Calculated properties

HSE06 + one-dimensional multiphonon theory run on rutile SnO2 in P42/mnm, Hg on Sn's site, net spin 1 μB at charge -1 and 0 μB at charge -2 (remark: such values missed their lab check badly, and real capture can be far faster) finished: direct nonradiative multiphonon electron capture cross section at T = 300 K, initial charge state -1 = 3.8e-18 cm², direct nonradiative multiphonon electron capture cross section at T = 150 K, initial charge state -1 = 1.8e-18 cm², direct nonradiative multiphonon electron capture cross section at T = 450 K, initial charge state -1 = 4.9e-18 cm², C_n (300 K, direct multiphonon capture, defect charge q = -1 before capture) = 9.4e-11 cm³/s, activation energy of the electron capture cross-section near 300 K, charge state -1 = 0.02 eV
harmonic transition-state theory on rev-vdW-DF2 run on SiCl4(ads) → SiCl3(ads) + Cl(ads) on acac-precovered (1.9 nm⁻²) Ni/Si-terminated NiSi(111), 1.54 nm² cell, acac: acetylacetonate (remark: this method missed its lab check on clean surfaces' barriers; the barrier may be too low, as DFT didn't follow the whole path; may be too fast, as any rise to the separated fragments isn't counted) finished: log₁₀ of the forward rate constant k_f (s⁻¹) at 200 °C = 4.9, log₁₀ of the forward rate constant k_f (s⁻¹) at 300 °C = 6.4, log₁₀ of the forward rate constant k_f (s⁻¹) at 400 °C = 7.4, log10 of the reactive sticking probability at 300 °C, assuming no blocking by the layer = -5.2
r2SCAN+rVV10//rev-vdW-DF2 run on the reaction SiCl4* → SiCl3* + Cl* on Si-terminated PtSi(011) (axes b < a < c) precovered with 17.7 Pt per nm², 1.58 nm² cell (remark: the same calculation in rev-vdW-DF2 missed its lab check on clean surfaces' barriers; the saddle is mainly another motion than the bond's breaking; it binds differently on the clean surface) finished: transition-state destabilization relative to the clean surface, both energies referenced to the gas (positive = less stable) = -0.70 eV
r2SCAN+rVV10 run on hydroxylated (010) surface of β-Ga2O3 with OH densities of 5.8 nm⁻² (terminal) and 5.8 nm⁻² (bridging), C atom (in C4H10Ga; bonded to 2 H, C and Ga; C-C 1.54 Å, C-Ga 1.97 Å) of the adsorbed product of the step O-H* + GaEt3 → O-GaEt2* + C2H6, at a coverage of 0.73/nm² (remark: the product may have lower forms) finished: C–H bond length = 1.09 angstrom, Δz above the uppermost heavy atom of the adsorbate-free surface = 0.6 angstrom
r2SCAN meta-GGA run on c-BN, pair made of nitrogen-site sulfur and boron-site carbon, charge +1, C3v symmetry, atom: the defect's C, with 3 N and 1 S as neighbours finished: highest single-atom vibrational wavenumber with all other atoms frozen = 993 cm^-1, Einstein wavenumber along the intermediate principal axis (all other atoms fixed) = 986 cm^-1, lowest principal Einstein frequency of the atom with the rest of the lattice held fixed = 657 cm^-1
optB86b-vdW on r2SCAN geometries run on TaSi2 in P6_222, #180, interstitial chromium diffusion (remark: not checked against measurements; a lower path may be missing) finished: E_m along [001] = 1.83 eV, migration barrier in all three dimensions = 2.20 eV, formation energy of the highest transition state for Cr migration, referenced to bulk Cr = 4.61 eV
optB86b-vdW run on an antiparallel bilayer of Bi2SeTe2 in AbCaB CbAcB stacking, sites lettered from the bottom, anions in capitals (remark: not checked against measurements) finished: electrostatic potential step Δφ across the slab (vacuum above minus below) = 50.5 mV, in-plane rigid-layer mode frequency = 11.3 cm^-1, interlayer breathing mode of rigid layers = 18.5 cm^-1, site-averaged interlayer electrostatic potential difference φ_upper − φ_lower = 49.8 mV
binary-encounter-Bethe (BEB) theory on G0W0 levels//ωB97X-D3(BJ) run on gaseous pyrazine (remark: not checked against measurements) finished: total ionization cross section at an incident electron energy of 10 eV = 0.0117 Å², total ionization cross section at an incident electron energy of 12 eV = 0.497 Å², total ionization cross section at an incident electron energy of 15 eV = 1.68 Å², total ionization cross section at an incident electron energy of 20 eV = 4.13 Å², total ionization cross section at an incident electron energy of 30 eV = 8.00 Å², total ionization cross section at an incident electron energy of 50 eV = 11.4 Å²
PBE0-D3(BJ)//ωB97X-D3(BJ) run on the gas-phase dissociative ionization e⁻ + MnCp(CO)2(OH2) → MnCp(CO)(OH2) + CO⁺ + 2 e⁻ (remark: not checked against measurements; the double hybrid and the other functionals disagree; a ground state's spin is unsure) finished: 0 K thermochemical limit for the reaction = 15.24 eV
PBEsol ΔSCF on r2SCAN+rVV10 geometries run on dimerized Si(100) (2×1) fully covered by OH/H pairs, one per dimer, with the OH groups in line along one side of the row, Cl atom (bonded to Sn; Cl-Sn 2.33 Å; one of 3 alike) of intact adsorbed SnCl4, at a coverage of 0.85/nm² (remark: its lab check passed, but had no case like this; the surface is metastable, as it has a lower form; at best metastable, as a reacted form is lower; less sure, as electrons probably drifted into a level that the hole pulls down) finished: Cl 2p3/2 binding energy (referenced to the vacuum level of the adsorbate-free surface, calibrated to one measured line) = 203.80 eV
r2SCAN meta-GGA run on amorphous In-Ga-Zn-O (In:Ga:Zn = 3:1:1), O atom (bonded to 4 In; 2.36 Å from the defect) at an O vacancy with one H 2.9 Å away (charge -1; as H on metal; the missing O was bonded to 2 In, 1 Ga and 1 Zn; the metals nearest to the vacant site are In at 1.4 Å, Ga at 1.7 Å, In at 2.5 Å, Zn at 2.5 Å and In at 3.6 Å) (remark: not checked against measurements; a learned potential made the glass; metals trap two of the electrons, and in HSE06 such forms are almost never as stable as charge +1; without the cell's charged background, about 0.2 eV higher per unit of positive charge; with the core hole its sign may differ) finished: O 1s BE shift (initial state only) vs. mean O BE of the defect-free film = -0.11 eV, initial-state O 1s core-level binding energy shift relative to the same atom in the defect-free structure = -0.19 eV
r2SCAN+rVV10 run on β-Si3N4(10-10) after adsorption of 3.0 hydrogen atoms per nm² on the clean surface, reaction 1/2 H2(g) → H(surface), lateral cell area of 1.32 nm² (remark: not checked against measurements; a rebuilt layer, which a real surface needn't reach) finished: integral reaction energy at this coverage, averaged from zero coverage = -1.68 eV, coverage-averaged reaction energy, 1.5 nm⁻² → this coverage = -1.73 eV